## FePt2Co [Pmmm]
rVV10 results
energy of formation: -0.12 eV per atom

## monoclinic In6PAs2Sb3 [No. 8]
N12 results
energy of formation: -0.07 eV per atom

## monoclinic Al2Mn7O6 [No. 12]
GGA-PBEsol results
energy of formation: -1.07 eV per atom

## Ti4C3Pb [R-3m]
RPA@r2SCAN results
energy of formation: -0.77 eV per atom

## monoclinic C6F4Cl2 [No. 14]
rVV10 results
energy of formation: -0.69 eV per atom

## trigonal BeCd5Se4Te2 [No. 156]
SOGGA results
energy of formation: -0.39 eV per atom

## cubic Cu4HfMg [No. 216]
LAK results
remark: doubtful: it includes the strain energy of another functional's geometry
energy of formation: -0.10 eV per atom

## tetragonal RuTi2Si2 [No. 127]
r2SCAN meta-GGA results
energy of formation: -0.83 eV per atom

## triclinic SnSi3Bi4S4 [No. 1]
rev-vdW-DF2 results
energy of formation: -0.21 eV per atom

## tetragonal Ni9Fe7 [No. 139]
SevenNet-0 (machine-learned potential) results
remark: not the ground state; doubtful: it relaxed to a cell whose proportions differ from the given one's by over 8%
energy of formation: -0.05 eV per atom

## trigonal Ti3SnC2Se2 [No. 156]
GGA-PBEsol results
energy of formation: -0.69 eV per atom

## rhombohedral Sn7SSe4Te2 [No. 166]
r2SCAN meta-GGA results
energy of formation: -0.36 eV per atom

## trigonal TaSnTiSe6 [No. 156]
rVV10 results
energy of formation: -0.66 eV per atom

## tetragonal Al3CuPr [No. 107]
PET-OMat-S (machine-learned potential) results
energy of formation: -0.48 eV per atom

## hexagonal SnNi7 [No. 187]
DFT-LDA results
energy of formation: -0.05 eV per atom

## trigonal ScAgS2 [No. 156]
WC results
energy of formation: -1.26 eV per atom

## trigonal Ba2GeTe3 [No. 164]
rSCAN results
remark: doubtful: it includes the strain energy of another functional's geometry
energy of formation: -1.27 eV per atom

## tetragonal CuPt2Mo [No. 139]
r2SCAN meta-GGA results
energy of formation: -0.18 eV per atom

## BaSrTiS4 [I4mm]
SevenNet-l3i5 (machine-learned potential) results
energy of formation: -1.76 eV per atom

## Ta4SnC2As [P-6m2]
r2SCAN meta-GGA results
energy of formation: -0.55 eV per atom

## orthorhombic Ag2CuAu9 [No. 65]
r2SCAN meta-GGA results
energy of formation: -0.02 eV per atom

## Ni3PdInBi [P-6m2]
PET-OMat-S (machine-learned potential) results
energy of formation: 0.07 eV per atom

## orthorhombic PtMgSi [No. 62]
MS2 results
remark: doubtful: it includes the strain energy of another functional's geometry
energy of formation: -0.63 eV per atom

## rhombohedral InScSeTe2 [No. 166]
DFT-LDA results
remark: doubtful: it includes the strain energy of another functional's geometry
energy of formation: -0.85 eV per atom

## Ir3CuAl4 [I4/mmm], I4/mmm order with 42% unlike pairs
r2SCAN meta-GGA results
energy of formation: -0.84 eV per atom

## rhombohedral DyNaO2 [No. 166]
r2SCAN meta-GGA results
energy of formation: -2.97 eV per atom

## monoclinic Co10Mg2As3P [No. 5]
GGA-PBEsol results
energy of formation: -0.21 eV per atom

## Ir2Ni4Al2C [P4/mmm]
SCAN+rVV10 results
remark: doubtful: it includes the strain energy of another functional's geometry
energy of formation: -0.40 eV per atom

## monoclinic Cd4SrO5 [No. 12]
BEEF-vdW results
remark: doubtful: it includes the strain energy of another functional's geometry
energy of formation: -1.42 eV per atom

## trigonal Zn5BeS5Se [No. 156]
GGA-PBEsol results
energy of formation: -0.80 eV per atom

## cubic In4CdZn3La4Mg4 [No. 215]
optB86b-vdW results
remark: doubtful: it includes the strain energy of another functional's geometry
energy of formation: -0.36 eV per atom

## CaPdNi [Imma]
SevenNet-0 (machine-learned potential) results
energy of formation: -0.45 eV per atom